We ran r²SCAN-L on Ca₄Fe₄P₄CN₃ (space group I4mm) and found that its calculated electronic band gap is 0.00 eV.